| crystal | space group | case | functional | remark | result |
|---|---|---|---|---|---|
| Hf2V | C2/m | - | HSE06 hybrid DFT | - | computed band gap 0.0 eV |
| Cu$_2$CaAsSb | No. 156 | - | DFT-LDA | doubtful: it includes the strain energy of another functional's geometry | E$_f$ -0.4 eV/atom |
| InCu$_2$Sm$_2$ | No. 65 | - | DFT (PBEsol) | - | mean density of states in a window of roughly ±0.2 eV centred on E$_F$ 3.971 states/eV per atom; spin polarization around the Fermi energy 86.03 %; largest single-site spin moment (m$_{max}$) 5.456 Bohr magnetons |
| Ga$_4$BP$_5$ | No. 160 | - | r²SCAN+D3(BJ) | - | orientationally averaged effective hole mass (harmonic average) 0.236 m_0 |
| ordered Mg$_{0.25}$Cd$_{0.75}$Te | No. 115 | on the lattice of MgZn3Te4 | r2SCAN meta-GGA | - | m$_e$* 0.14 m_0 |
| cesium hexafluoroosmate(V) (CsOsF$_6$) | No. 166 | -0.5% uniaxial strain along [1-100] | DD-RSH-CAM | - | computed band gap 8.2 eV |
| InLi$_2$Gd$_2$ | No. 127 | - | DFT (PBEsol) | - | calculated density 6.338 g/cm^3; ⟨d$_{NN}$⟩ 2.764 Å; unit cell dimension a 6.941 Å; c 4.821 Å; mean first-shell distance ⟨R⟩ for the Li site 2.526 Å |
| CoTa$_2$ | No. 140 | +2% biaxial strain in the (110) plane, other dimensions held | r2SCAN meta-GGA | - | strain energy 18.67 meV atom⁻¹; average in-plane normal stress (+ tensile, − compressive) 9.309 GPa |
| WGe2 | I4/mmm | -1.2% biaxial strain in the (110) plane | optB88-vdW | - | average volume per atom 16 Å³ per atom |
| PdZrCa$_2$O$_6$ | No. 225 | - | OFR2 | doubtful | m$_e$* 0.38 m_0 |
| Ga2SSe2 | C2/m | on the lattice of Sc2SSe2 | TASK | - | orientationally averaged effective hole mass (harmonic average) 0.668 m_0 |
| TlAlPo2 | I4/mcm | +4.5% biaxial strain in the (001) plane, other dimensions held | r2SCAN meta-GGA | - | photon energy at which the absorption coefficient reaches 10 μm⁻¹ 1.733 eV; optical reflectance for 589 nm light 36.61 %; optical constant n at 589 nm 3.925; extinction coefficient at 589 nm 0.715; optical constant n at 193 nm 1.174; extinction coefficient at 193 nm 2.143 |
| VCoGe | P63mc | - | DFT (PBEsol) | - | polycrystalline transverse sound velocity 3.187 km s⁻¹; θ$_D$ from elastic constants 455.1 K |
| CmPt2 | Fd-3m | - | r2SCAN meta-GGA | without LO-TO splitting | highest Γ-point phonon frequency 219 cm⁻¹ |
| C$_4$H$_8$N$_2$OS | No. 14 | - | r²SCAN+D3(BJ) | - | minimum optical phonon frequency ω$_{min}$ at the Γ point (imaginary modes negative) 31.06 cm⁻¹ |
| TaHfGe | No. 139 | - | DFT (PBEsol) | - | mean density of states in a window of roughly ±0.2 eV centred on E$_F$ 0.454 states/eV per atom; isotropic shear modulus μ (Hill approximation) 69.07 GPa; Hill Young's modulus E$_H$ 182.3 GPa; C$_{11}$ 213.1 GPa; C$_{12}$ 182.6 GPa; C$_{13}$ 98.11 GPa |